Measurements on PrAs (Fm-3m) find a formation enthalpy of -1.59 eV/atom (NaCl structure).
Q: What does r2SCAN+rVV10 give for PrAs (Fm-3m)?
A: The formation energy per atom is -1.8 eV/atom.

Q: What does HSE06+D3 give for Cs3AgZnGaSb3 (Pmn2_1)?
A: The formation energy per atom is -0.4 eV/atom.

Task: estimate the r2SCAN meta-GGA result for TaO2Br (Im-3).
Answer: formation energy per atom -2.5 eV/atom

When MnV2O6 (C2/m) is measured, the formation enthalpy is -477.9 kcal/mol (powder, 298.15 K, from the elements, solution calorimetry).
Task: estimate the r2SCAN+U result for MnV2O6 (C2/m).
Answer: formation energy per atom -2.3 eV/atom

Q: What does r2SCAN meta-GGA give for LiNbIr6 (P-6m2)?
A: The formation energy per atom is -0.3 eV/atom.

Q: What does r2SCAN meta-GGA give for Co4Ge3Sb6Te3 (R-3)?
A: The formation energy per atom is -0.1 eV/atom.

Task: estimate the r2SCAN meta-GGA result for AgScV2Te4 (Pmna).
Answer: formation energy per atom -0.7 eV/atom

Q: What does HSE06 hybrid DFT give for Y3O2NS (P6_3mc)?
A: The formation energy per atom is -2.8 eV/atom.

Q: What does r2SCAN+rVV10 give for Mg5Pd5Sb (Pmm2)?
A: The formation energy per atom is -0.6 eV/atom.

Q: What does r2SCAN meta-GGA give for GaZr7N8 (Fm-3m)?
A: The formation energy per atom is -1.6 eV/atom.

Q: What does r2SCAN+rVV10 give for Tl4CaTe3 (I4/mcm)?
A: The formation energy per atom is -0.7 eV/atom.

Task: estimate the r2SCAN meta-GGA result for In3GeO6 (R-3).
Answer: formation energy per atom -1.7 eV/atom